Computed values

With DFT (r2SCAN), we obtain for cubic Ba2 Bi1 O6 (space group Fm-3m) a formation energy of -1.33 eV/atom. Calculations on orthorhombic ordered Ge0.5Sn0.5S0.25Se0.75 (space group Pmm2) with MACE-MPA-0 (machine-learned potential) yield a formation energy of -0.31 eV/atom.